trigonal CaBi2O6 [P-31m] / DFT (r2SCAN) / Bader partial charge averaged over Ca sites: 1.68 e / Bader partial charge averaged over Bi sites: 2.60 e / Bader partial charge averaged over O sites: -1.14 e
trigonal Zr2CoCuGe2 [P3m1] / DFT (r2SCAN) / ε″ (interband, 3 eV): 16 / ε″ (interband, 5 eV): 12
tetragonal Mg3Pd4Sn [I4/mmm] / DFT (r2SCAN) / calculated energy gap including spin-orbit interaction: 0.00 eV
monoclinic Ag2V2O7 [C2/m] / hybrid DFT (HSE06) / calculated bandgap: 1.35 eV
NaEuIrH6 [F-43m] / DFT (r2SCAN) / average atomic basin volume of sodium from Bader analysis: 9.1 Å^3 / average atomic basin volume of europium from Bader analysis: 19.6 Å^3 / average atomic basin volume of iridium from Bader analysis: 19.4 Å^3 / average atomic basin volume of hydrogen from Bader analysis: 8.6 Å^3
BaPdZrSe3 [P21/m] / r²SCAN+rVV10 / average atomic basin volume of barium from Bader analysis: 26.0 Å^3 / average atomic basin volume of palladium from Bader analysis: 19.4 Å^3 / average atomic basin volume of zirconium from Bader analysis: 13.5 Å^3 / average atomic basin volume of selenium from Bader analysis: 29.1 Å^3
orthorhombic BaYAgTe2Se [Cmcm] / hybrid DFT (HSE06) / calculated bandgap: 1.52 eV
monoclinic Rb2KTlF6 [C2/m] / DFT (r2SCAN) / Tl 6p PDOS per atom integrated over occupied states: 0.5 / occupied Tl 6p band center relative to the valence band maximum: -1.98 eV / F 2p PDOS per atom integrated over occupied states: 5.7 / occupied F 2p band center relative to the valence band maximum: -1.00 eV
tetragonal La5Ga2Te [I4/mcm] / DFT (r2SCAN) / K: 41.3 GPa
HgVAsO6 [P312] / DFT (r2SCAN) / effective mass of electrons: 1.10 mₑ
cubic ScHfZnAl [F-43m] / DFT (r2SCAN) / real part of the relative permittivity at 633 nm: -0.76 / ε″(633 nm): 25
hexagonal TiV2 [P63/mmc] / DFT (r2SCAN) / real part of the relative permittivity at 633 nm: -3.7 / ε″(633 nm): 33
rhombohedral V6C3N [R3] / DFT (r2SCAN) / ε″ (interband, 3 eV): 12 / ε″ (interband, 5 eV): 12
tetragonal YSnSe [I4/mmm] / hybrid DFT (HSE06) / calculated energy gap including spin-orbit interaction: 0.00 eV
tetragonal Ti2NbGa4 [I4/mmm] / DFT (r2SCAN) / Drude plasma energy ħΩ_p: 3.00 eV / rms electron group velocity at E_F: 3.33 ×10⁵ m/s / ρ·λ: 20.1 ×10⁻¹⁶ Ω m² / minimum plasma frequency: 2.52 eV / plasma frequency along the direction where it is highest: 3.77 eV / ρλ product along the best axis: 12.8 ×10⁻¹⁶ Ω m²
monoclinic Ga2Te2S [Cc] / r²SCAN+rVV10 / d_NN(Ga–S): 2.23 Å / d_NN(Ga–Te): 2.64 Å
Zn2TiO4 [C2/m] / DFT (r2SCAN) / elastic constant C11: 132 GPa / elastic constant C12: 42.0 GPa / elastic constant C13: 92.2 GPa / elastic constant C22: 289 GPa / elastic constant C23: 100 GPa / elastic constant C33: 209 GPa
tetragonal Sc2Re3Si4 [P41212] / DFT (r2SCAN) / principal EFG component V_zz at the Sc site: -1.98 ×10²¹ V/m² / EFG asymmetry parameter η at the Sc site: 0.46 / Sc quadrupolar coupling constant C_Q (absolute value): 10.6 MHz / highest NQR transition frequency for Sc: 2.21 MHz
rhombohedral CuAlP2Se6 [R3] / r²SCAN+rVV10 / principal EFG component V_zz at the Cu site: 4.35 ×10²¹ V/m² / EFG asymmetry parameter η at the Cu site: 0.00 / Cu quadrupolar coupling constant C_Q (absolute value): 23.1 MHz / highest NQR transition frequency for Cu: 11.6 MHz / principal EFG component V_zz at the Al site: -0.18 ×10²¹ V/m² / EFG asymmetry parameter η at the Al site: 0.00
orthorhombic Ba3Y2MoO9 [Immm] / DFT (r2SCAN) / formation energy relative to the convex hull: 22 meV atom⁻¹ / cohesive energy: 6.21 eV/atom / density: 5.92 g cm⁻³
TiNiRuRh [Pmmm] / DFT (r2SCAN) (remark: metallic, and in good metals electrons carry most of the heat) / B/G ratio: 2.21 / longitudinal sound velocity: 6.31 km s⁻¹ / transverse sound velocity: 3.36 km s⁻¹ / Debye sound velocity v_D: 3.75 km s⁻¹ / Debye temperature: 473 K / minimum phonon thermal conductivity: 1.3 W/m-K
trigonal ScAl2F9 [P-3m1] / DFT (r2SCAN) / rate of change of the band gap with pressure: 56.8 meV/GPa / calculated volumetric deformation potential of the energy gap: -6.88 eV / calculated derivative of the smallest direct gap with respect to ln V: -6.94 eV / K: 121 GPa
hexagonal CaCo2Ga3 [P6/mmm] / DFT (r2SCAN) / net magnetization: 0.00 μB per atom
tetragonal Zr5Au4In [P4/mmm] / DFT (r2SCAN) / volume-normalized absorption cross section of a small nanosphere in water (400–700 nm): 22 μm²/μm³ / volume-normalized absorption cross section of a small nanosphere in water (700–1350 nm): 6.2 μm²/μm³
orthorhombic CsBaCrF6 [Imma] / r²SCAN+U / site-projected magnetic moment of Cr: 2.39 μ_B
tetragonal ScNiCu2 [I-4m2] / DFT (r2SCAN) / volume per atom: 13.3 Å³ per atom
monoclinic Ge3AsP2 [C2/m] / r²SCAN+rVV10 / bulk modulus: 34 GPa
Ba3(BO3)As [P63/mmc] / DFT (r2SCAN) / average atomic basin volume of barium from Bader analysis: 27.3 Å^3 / average atomic basin volume of boron from Bader analysis: 1.9 Å^3 / average atomic basin volume of arsenic from Bader analysis: 51.5 Å^3 / average atomic basin volume of oxygen from Bader analysis: 16.4 Å^3
triclinic MgC20N2F28 [P-1] / r²SCAN+rVV10 shifted to the HSE06 gap / threshold energy for direct absorption of 1 per micrometer: 5.32 eV / calculated E_onset − E_g: 0.26 eV / threshold energy for direct absorption of 10 per micrometer: 5.56 eV / α at 589 nm (direct transitions only): 0.00 per μm / ideal solar conversion efficiency of a 0.5 micron thick PV cell without phonon-assisted absorption: 0.0 %
monoclinic CsRe3Se4Br2 [P21/c] / r²SCAN+rVV10 / principal EFG component V_zz at the Cs site: -4.92 ×10²¹ V/m² / EFG asymmetry parameter η at the Cs site: 0.84 / Cs quadrupolar coupling constant C_Q (absolute value): 0.408 MHz / highest NQR transition frequency for Cs: 0.081 MHz
tetragonal CaPd2As2 [I4/mmm] / DFT (r2SCAN) / Ca 3d PDOS at E_F (states/eV/Ca atom): 0.22 / Pd 4d PDOS at E_F (states/eV/Pd atom): 0.31 / As 4s PDOS at E_F (states/eV/As atom): 0.040 / As 4p PDOS at E_F (states/eV/As atom): 0.35
monoclinic Y6CSe2S3 [C2/m] / DFT (r2SCAN) / real part of the relative permittivity at 633 nm: -2.2 / ε″(633 nm): 3.3